TaMo2Si6 (space group C222) was studied in MACE-MPA-0 (machine-learned potential), where its lowest optical phonon at the zone centre (negative if imaginary) equals 146.6 cm⁻¹.